Calculated properties

Fe4Pd4Ni5 in I4/m by EAM (force field) => VRH shear modulus G 43.40 GPa, modulus of elasticity (Hill average) 118.8 GPa, elastic constant C<sub>11</sub> 184.2 GPa, elastic constant C<sub>12</sub> 124.2 GPa, elastic constant C<sub>13</sub> 140.5 GPa, elastic constant C<sub>33</sub> 175.7 GPa
VCu<sub>3</sub> intermetallic in P6<sub>3</sub>/mmc, hexagonal by MACE-MPA-0 (machine-learned potential) (remark: not the ground state) => VRH shear modulus G 48.27 GPa, modulus of elasticity (Hill average) 129.0 GPa, elastic constant C<sub>11</sub> 193.8 GPa, elastic constant C<sub>12</sub> 121.0 GPa, elastic constant C<sub>13</sub> 75.26 GPa, elastic constant C<sub>33</sub> 249.4 GPa
NbV4Ni in F-43m by PET-OMat-S (machine-learned potential) => VRH shear modulus G 37.09 GPa, modulus of elasticity (Hill average) 103.4 GPa, elastic constant C<sub>11</sub> 198.8 GPa, elastic constant C<sub>12</sub> 144.8 GPa, elastic constant C<sub>44</sub> 45.91 GPa, isotropic Poisson ratio (VRH) 0.394
LiOH in R3m by GGA-PBEsol => VRH shear modulus G 25.21 GPa, modulus of elasticity (Hill average) 64.89 GPa, elastic constant C<sub>11</sub> 96.08 GPa, elastic constant C<sub>12</sub> 44.38 GPa, elastic constant C<sub>13</sub> 17.62 GPa
Al<sub>3</sub>GaSbAs<sub>3</sub> in P3m1, trigonal by PET-OMAD-S (machine-learned potential) => VRH shear modulus G 30.95 GPa, modulus of elasticity (Hill average) 79.29 GPa, elastic constant C<sub>11</sub> 101.1 GPa, elastic constant C<sub>12</sub> 42.45 GPa, elastic constant C<sub>13</sub> 32.88 GPa, elastic constant C<sub>33</sub> 125.5 GPa
Ti<sub>2</sub>NiSi<sub>2</sub> (titanium nickel silicide) in P4/mbm, tetragonal by SevenNet-0 (machine-learned potential) => VRH shear modulus G 71.80 GPa, modulus of elasticity (Hill average) 190.4 GPa, elastic constant C<sub>11</sub> 269.9 GPa, elastic constant C<sub>12</sub> 146.9 GPa, elastic constant C<sub>13</sub> 143.5 GPa, elastic constant C<sub>33</sub> 240.1 GPa
Ir<sub>4</sub>Zn<sub>3</sub>In<sub>3</sub> intermetallic in P2/m, monoclinic by PET-MAD-S 1.6 (machine-learned potential) => VRH shear modulus G 40.02 GPa, modulus of elasticity (Hill average) 109.6 GPa, isotropic Poisson ratio (VRH) 0.370, longitudinal wave speed c<sub>L</sub> in a polycrystal 3.962 km s⁻¹, polycrystalline transverse sound velocity 1.801 km s⁻¹, Debye temperature (elastic) 232.3 K
Pt3CoCu6Al2 in Cm by SevenNet-0 (machine-learned potential) => VRH shear modulus G 37.92 GPa, modulus of elasticity (Hill average) 105.2 GPa, isotropic Poisson ratio (VRH) 0.387, longitudinal wave speed c<sub>L</sub> in a polycrystal 4.271 km s⁻¹, polycrystalline transverse sound velocity 1.835 km s⁻¹, Debye temperature (elastic) 260.8 K
LiZrRhSn intermetallic in F-43m, cubic by MACE-MPA-0 (machine-learned potential) => VRH shear modulus G 61.43 GPa, modulus of elasticity (Hill average) 160.5 GPa, elastic constant C<sub>11</sub> 183.6 GPa, elastic constant C<sub>12</sub> 115.1 GPa, elastic constant C<sub>44</sub> 90.80 GPa, isotropic Poisson ratio (VRH) 0.306
VIr<sub>4</sub>Ni<sub>3</sub> intermetallic in I4/mmm, tetragonal by PET-OMat-S (machine-learned potential) => VRH shear modulus G 131.2 GPa, modulus of elasticity (Hill average) 338.1 GPa, elastic constant C<sub>11</sub> 410.6 GPa, elastic constant C<sub>12</sub> 196.9 GPa, elastic constant C<sub>13</sub> 208.7 GPa, elastic constant C<sub>33</sub> 354.5 GPa
baddeleyite-type titanium dioxide in P2<sub>1</sub>/c, monoclinic by GGA-PBEsol => VRH shear modulus G 102.2 GPa, modulus of elasticity (Hill average) 261.5 GPa, isotropic Poisson ratio (VRH) 0.279, longitudinal wave speed c<sub>L</sub> in a polycrystal 8.479 km s⁻¹, polycrystalline transverse sound velocity 4.697 km s⁻¹; vs experiment: TiO2 (P42/mnm): Poisson's ratio = 0.28 (296 K, purity 99.6%, sample density 4.01 g/cm3); TiO2 (phase not stated): shear modulus = 115 GPa; TiO2 (rutile, P42/mnm): Young's modulus = 282 GPa (polycrystal, 298 K), longitudinal speed of sound = 9.27 km/s (polycrystal), transverse speed of sound = 5.04 km/s
Yb<sub>2</sub>FeH<sub>6</sub> (ytterbium iron hydride) in Fm-3m, cubic by PET-OMat-S (machine-learned potential) => VRH shear modulus G 40.17 GPa, modulus of elasticity (Hill average) 105.8 GPa, elastic constant C<sub>11</sub> 170.9 GPa, elastic constant C<sub>12</sub> 59.30 GPa, elastic constant C<sub>44</sub> 32.16 GPa, isotropic Poisson ratio (VRH) 0.317
CaNi<sub>2</sub>AlSi (calcium nickel aluminum silicide) in I-4m2, tetragonal by MACE-MPA-0 (machine-learned potential) => VRH shear modulus G 36.27 GPa, modulus of elasticity (Hill average) 94.67 GPa, elastic constant C<sub>11</sub> 124.2 GPa, elastic constant C<sub>12</sub> 49.99 GPa, elastic constant C<sub>13</sub> 67.74 GPa, elastic constant C<sub>33</sub> 108.8 GPa
Al3SbO7 in R3m by MACE-MPA-0 (machine-learned potential) => VRH shear modulus G 69.39 GPa, modulus of elasticity (Hill average) 176.9 GPa, elastic constant C<sub>11</sub> 241.0 GPa, elastic constant C<sub>12</sub> 102.6 GPa, elastic constant C<sub>13</sub> 83.48 GPa, elastic constant C<sub>33</sub> 176.0 GPa
InCuAl<sub>2</sub>O<sub>4</sub> (indium copper aluminum oxide) in P-6m2, hexagonal by GGA-PBEsol => VRH shear modulus G 85.26 GPa, modulus of elasticity (Hill average) 218.3 GPa, elastic constant C<sub>11</sub> 302.2 GPa, elastic constant C<sub>12</sub> 85.68 GPa, elastic constant C<sub>13</sub> 62.13 GPa, elastic constant C<sub>33</sub> 492.4 GPa
CuNbO<sub>3</sub> (copper niobium oxide) in C2/m, monoclinic by SevenNet-l3i5 (machine-learned potential) => VRH shear modulus G 23.58 GPa, modulus of elasticity (Hill average) 62.27 GPa, isotropic Poisson ratio (VRH) 0.320, longitudinal wave speed c<sub>L</sub> in a polycrystal 4.407 km s⁻¹, polycrystalline transverse sound velocity 2.267 km s⁻¹, Debye temperature (elastic) 307.9 K
TaCoNi intermetallic in Cmcm, orthorhombic by EAM (force field) (remark: doubtful: it relaxed to a cell whose proportions differ from the given one's by over 8%) => VRH shear modulus G 48.52 GPa, modulus of elasticity (Hill average) 133.3 GPa, isotropic Poisson ratio (VRH) 0.374, longitudinal wave speed c<sub>L</sub> in a polycrystal 4.362 km s⁻¹, polycrystalline transverse sound velocity 1.957 km s⁻¹, Debye temperature (elastic) 279.2 K
Cu<sub>3</sub>AuS<sub>2</sub> (copper gold sulfide) in R32, rhombohedral by MACE-MPA-0 (machine-learned potential) => VRH shear modulus G 4.43 GPa, modulus of elasticity (Hill average) 12.69 GPa, elastic constant C<sub>11</sub> 54.43 GPa, elastic constant C<sub>12</sub> 41.28 GPa, elastic constant C<sub>13</sub> 21.79 GPa, elastic constant C<sub>33</sub> 31.02 GPa
IrIn<sub>4</sub> intermetallic in Im-3m, cubic, same cell size and shape as FeIn<sub>4</sub> by PET-OMat-S (machine-learned potential) => VRH shear modulus G 41.01 GPa, modulus of elasticity (Hill average) 108.3 GPa, elastic constant C<sub>11</sub> 148.6 GPa, elastic constant C<sub>12</sub> 75.97 GPa, elastic constant C<sub>44</sub> 44.49 GPa, isotropic Poisson ratio (VRH) 0.320
V<sub>3</sub>CoNi<sub>3</sub>Si<sub>5</sub> (vanadium cobalt nickel silicide) in R3m, rhombohedral by MACE-MPA-0 (machine-learned potential) => VRH shear modulus G 48.01 GPa, modulus of elasticity (Hill average) 129.1 GPa, elastic constant C<sub>11</sub> 202.2 GPa, elastic constant C<sub>12</sub> 100.5 GPa, elastic constant C<sub>13</sub> 111.9 GPa, elastic constant C<sub>33</sub> 194.8 GPa
Fe<sub>4</sub>Co<sub>5</sub> intermetallic in I4/mmm, tetragonal by MEAM (force field) => VRH shear modulus G 81.09 GPa, modulus of elasticity (Hill average) 215.3 GPa, elastic constant C<sub>11</sub> 249.9 GPa, elastic constant C<sub>12</sub> 189.8 GPa, elastic constant C<sub>13</sub> 186.2 GPa, elastic constant C<sub>33</sub> 247.5 GPa
FePd<sub>2</sub>Ni intermetallic in I4/mmm, tetragonal by PET-OMat-S (machine-learned potential) => VRH shear modulus G 75.30 GPa, modulus of elasticity (Hill average) 190.9 GPa, elastic constant C<sub>11</sub> 201.3 GPa, elastic constant C<sub>12</sub> 98.41 GPa, elastic constant C<sub>13</sub> 109.3 GPa, elastic constant C<sub>33</sub> 195.2 GPa
HfZrTi2Pd4Cu4In4 in I-42m by PET-OMat-S (machine-learned potential) => VRH shear modulus G 34.91 GPa, modulus of elasticity (Hill average) 95.93 GPa, elastic constant C<sub>11</sub> 144.5 GPa, elastic constant C<sub>12</sub> 117.5 GPa, elastic constant C<sub>13</sub> 117.7 GPa, elastic constant C<sub>33</sub> 145.3 GPa
PbCd<sub>2</sub>SnS<sub>4</sub> (lead cadmium tin sulfide) in Pmmm, orthorhombic by PET-MAD-S 1.6 (machine-learned potential) => VRH shear modulus G 28.51 GPa, modulus of elasticity (Hill average) 73.74 GPa, isotropic Poisson ratio (VRH) 0.293, longitudinal wave speed c<sub>L</sub> in a polycrystal 3.990 km s⁻¹, polycrystalline transverse sound velocity 2.157 km s⁻¹, Debye temperature (elastic) 252.0 K
plutonium sesquioxide in P-3m1, trigonal by PET-OMat-S (machine-learned potential) => VRH shear modulus G 40.24 GPa, modulus of elasticity (Hill average) 109.4 GPa, elastic constant C<sub>11</sub> 199.4 GPa, elastic constant C<sub>12</sub> 114.0 GPa, elastic constant C<sub>13</sub> 97.92 GPa, elastic constant C<sub>33</sub> 158.3 GPa
Mg<sub>2</sub>SnTe<sub>3</sub> (magnesium tin telluride) in P-3m1, trigonal by r²SCAN => VRH shear modulus G 27.92 GPa, modulus of elasticity (Hill average) 70.09 GPa, elastic constant C<sub>11</sub> 82.23 GPa, elastic constant C<sub>12</sub> 28.88 GPa, elastic constant C<sub>13</sub> 31.61 GPa, elastic constant C<sub>33</sub> 81.25 GPa
Hf<sub>3</sub>V<sub>4</sub>N<sub>7</sub> (hafnium vanadium nitride) in C2/m, monoclinic by MACE-MPA-0 (machine-learned potential) => VRH shear modulus G 86.99 GPa, modulus of elasticity (Hill average) 229.9 GPa, isotropic Poisson ratio (VRH) 0.321, longitudinal wave speed c<sub>L</sub> in a polycrystal 5.846 km s⁻¹, polycrystalline transverse sound velocity 3.000 km s⁻¹, Debye temperature (elastic) 460.1 K
Cu<sub>3</sub>SrGe<sub>4</sub>O<sub>12</sub> in Im-3, cubic, same cell size and shape as SrCu<sub>3</sub>Sn<sub>4</sub>O<sub>12</sub> by r²SCAN (remark: doubtful: two programs disagree under PBEsol) => VRH shear modulus G 56.23 GPa, modulus of elasticity (Hill average) 138.0 GPa, elastic constant C<sub>11</sub> 189.5 GPa, elastic constant C<sub>12</sub> 31.80 GPa, elastic constant C<sub>44</sub> 44.73 GPa, isotropic Poisson ratio (VRH) 0.227
TiVIr<sub>6</sub> intermetallic in P-6m2, hexagonal by SevenNet-0 (machine-learned potential) => VRH shear modulus G 68.69 GPa, modulus of elasticity (Hill average) 190.9 GPa, elastic constant C<sub>11</sub> 375.8 GPa, elastic constant C<sub>12</sub> 241.3 GPa, elastic constant C<sub>13</sub> 233.1 GPa, elastic constant C<sub>33</sub> 434.5 GPa
Ni<sub>3</sub>CdAl<sub>2</sub> intermetallic in P4/mmm, tetragonal by PET-OMat-S (machine-learned potential) => VRH shear modulus G 58.01 GPa, modulus of elasticity (Hill average) 152.1 GPa, elastic constant C<sub>11</sub> 174.8 GPa, elastic constant C<sub>12</sub> 119.5 GPa, elastic constant C<sub>13</sub> 107.5 GPa, elastic constant C<sub>33</sub> 187.0 GPa
TaPd2Au in I4/mmm by PET-OMat-S (machine-learned potential) => VRH shear modulus G 67.65 GPa, modulus of elasticity (Hill average) 182.2 GPa, elastic constant C<sub>11</sub> 256.7 GPa, elastic constant C<sub>12</sub> 195.4 GPa, elastic constant C<sub>13</sub> 147.7 GPa, elastic constant C<sub>33</sub> 288.3 GPa
SrMoWS<sub>6</sub> (strontium molybdenum tungsten sulfide) in C2/m, monoclinic by PET-OMAD-S (machine-learned potential) => VRH shear modulus G 16.71 GPa, modulus of elasticity (Hill average) 45.29 GPa, ω<sub>max</sub>(Γ) of the simulation cell 433.2 cm⁻¹, energy relative to the ordered C2 structure 0.950 meV/atom, isotropic Poisson ratio (VRH) 0.355, longitudinal wave speed c<sub>L</sub> in a polycrystal 4.065 km s⁻¹